DFT results

compound & space group & case & functional & result \\
\hline
Cu4ScInAl2S4Se4 & C2 & - & HSE06 & mean bond length at the In site for 4-fold coordination 2.531 angstrom; mean bond length at the Sc site for 4-fold coordination 2.514 angstrom \\
Mn3CuAl4 & P4/mmm & Cd substituting for Mn (site 2 of 2), 1 in 12 & PBEsol & ΔE_sub 1.48 eV \\